MgYZn<sub>4</sub> intermetallic (space group P6/mmm) by HSE06 -> formation energy -0.30 eV per atom
AlAs<sub>4</sub>Ga<sub>3</sub>In<sub>2</sub>P<sub>2</sub> (space group P1) by HSE06 -> formation energy -0.44 eV per atom
strontium manganese fluoride SrMn<sub>2</sub>F<sub>6</sub> (space group P-31m) by PBEsol -> formation energy -2.79 eV per atom
PdPt<sub>2</sub>Se<sub>3</sub>Te<sub>3</sub> (space group R3) by revTPSS (remark: doubtful: it includes the strain energy of another functional's geometry) -> formation energy -0.32 eV per atom
C<sub>2</sub>GeSi<sub>2</sub> (space group R-3m) by TM (remark: doubtful: it includes the strain energy of another functional's geometry) -> formation energy 0.83 eV per atom
Ru<sub>3</sub>RhAl<sub>4</sub> intermetallic (space group Pmmm) by MACE-MPA-0 (machine-learned potential) -> formation energy -0.80 eV per atom
strontium calcium cadmium selenide SrCa<sub>2</sub>Cd<sub>3</sub>Se<sub>6</sub> (space group C2) by r²SCAN -> formation energy -1.47 eV per atom
HfScCu (space group P4/mmm) by HSE06 -> formation energy -0.06 eV per atom
HfVGa (space group Imma) by PET-MAD-S 1.6 (machine-learned potential) -> formation energy -0.35 eV per atom
zinc silver rhodium hydride ZnAgRhH<sub>6</sub> (space group F-43m) by MS2 -> formation energy 0.17 eV per atom
lithium hafnium sulfide Li<sub>4</sub>HfS<sub>4</sub> (space group I-42m) by HSE06 -> formation energy -1.48 eV per atom
gadolinium gallium oxide GdGa<sub>3</sub>O<sub>6</sub> (space group C2/m) by HSE06 -> formation energy -2.28 eV per atom